1. amorphous InGaZnO4 of low density (5.53 g/cm³), Zn atom (with a share of the trapped electrons; neighbours O at 1.97, 2.06 and 2.09 Å; nearest metal In at 2.58 Å; 2.43 Å from the defect) at interstitial H (charge -1; as a hydroxyl; nearest metals Zn at 2.4 Å, Zn at 2.5 Å, Zn at 2.7 Å, In at 3.2 Å and Ga at 3.3 Å): DFT (r2SCAN) (remark: not checked against measurements; a learned potential made the glass; it may ionize in a larger cell; metals trap two of the electrons, and in HSE06 such forms are almost never as stable as charge +1; includes a lasting rearrangement of the glass; without the cell's charged background, about 0.2 eV higher per unit of positive charge; with the core hole its sign may differ) initial-state Zn 1s core-level binding energy shift relative to the Zn average in the defect-free film 0.58 eV, change in the atom's initial-state Zn 1s binding energy on introducing the defect 0.35 eV
2. amorphous InZnO_x (In/Zn = 1/3), Zn atom (bonded to 4 O; 3.60 Å from the defect) at interstitial H (charge -1; as H on metal; nearest metals Zn at 1.7 Å, Zn at 1.7 Å, Zn at 2.6 Å, Zn at 2.6 Å and Zn at 2.7 Å): DFT (r2SCAN) (remark: not checked against measurements; a learned potential made the glass; usually not the lowest form at this charge; without the cell's charged background, about 0.2 eV higher per unit of positive charge; with the core hole its sign may differ) initial-state Zn 1s core-level binding energy shift relative to the Zn average in the defect-free film 0.06 eV, change in the atom's initial-state Zn 1s binding energy on introducing the defect -0.03 eV